Simulation summary

We ran r2SCAN on Ti3Co in Pnma and found that its magnetic moment on the cobalt atom is 0.38 μB.
We ran r2SCAN on Ce₅AgSn₃ in P6₃/mcm and found that its magnetic moment on the tin atom is -0.11 μB.
We ran r2SCAN+rVV10 on FrEuMnSe₃ in Cmcm and found that its magnetic moment on the europium atom is 6.52 μB and its magnetic moment on the manganese atom is 4.08 μB.
We ran r2SCAN on HfNb3Cr8 in P3m1 and found that its magnetic moment on the hafnium atom is 0.05 μB.